Simulation summary

α-cristobalite SiO2(101) with a single-silanol density of 4.9 nm⁻², band of the bend of OH bonded to B and Hf (mixed with the bend of OH bonded to Hf and Si; the lower in wavenumber of 2 such; one mode per cell) at the reacting site after the step B-O-H* + HfCl4 → B-O-HfCl3* + HCl (earlier: BCl3 binds at O-H and loses Cl as HCl, then H2O replaces the grafted group's Cl with OH, releasing HCl (twice)), 1.6 nm² supercell; rev-vdW-DF2 (remark: not checked against measurements; the product may have lower forms); IIR per cell (E ⊥ surface) 24 km/mol
boron nitride (BN) [F-43m], complex of an O substitutional on N and a B-site vacancy, charge -1, spin 1/2, about Cs symmetry, nucleus: N with 3 B at 1.51 to 1.52 Å, with the most spin; HSE06; ¹⁴N isotropic hyperfine coupling constant 54.7 MHz; ¹⁴N anisotropic hyperfine constant b (A∥ = a + 2b) 33.7 MHz; ¹⁴N NQCC 2.34 MHz; nuclear quadrupole coupling asymmetry η 0.05; N↑ − N↓ in the atom's Voronoi cell 0.631 electrons; PAW-sphere s spin population of the atom 0.027 electrons